Q: What does LAK on r2SCAN geometries give for an O atom (bonded to 2 In and 1 Ga at 1.85 to 2.16 Å) in low-density non-crystalline InGaZnO4 (mass density 4.75 g/cm³) (defect-free, quenched sample 7) (remark: such values missed their lab check; a learned potential made the glass)?
A: The ¹⁷O quadrupole coupling C_Q (eQV_zz/h) is 4.95 MHz.

Q: What does LAK on r2SCAN geometries give for an O atom (bonded to 2 In, 1 Ga and 1 Zn; 2.50 Å from the defect) at an O vacancy (charge 0; the missing O was bonded to 2 In and 2 Zn; nearest metals In at 1.7 Å, Zn at 2.1 Å, In at 2.2 Å, Zn at 2.6 Å and Ga at 3.2 Å) in In-Ga-Zn oxide (amorphous, 3:1:1 metal atomic ratio) (remark: such values missed their lab check; a learned potential made the glass)?
A: The ¹⁷O quadrupole coupling C_Q (eQV_zz/h) is 3.92 MHz.